Calculated properties

Compound  Symmetry  Method  Result
InVSe2  Cm  r2SCAN+rVV10  in-plane m_e* 1.3 mₑ; n-type DOS effective mass 1.4 mₑ; effective conduction band density of states (300 K) 4.1e+19 cm^-3; energy offset of the next same-spin conduction band 0.21 eV; E_CBM(opposite spin) − E_CBM 0.31 eV; effective mass of holes 0.99 mₑ
AuSO4  Pbca  r2SCAN+rVV10  in-plane m_e* 16 mₑ; n-type DOS effective mass 11 mₑ; effective conduction band density of states (300 K) 9.5e+20 cm^-3; spacing of the two lowest CBs 0.00 eV; effective mass of holes 8.1 mₑ; in-plane effective mass of holes 6.0 mₑ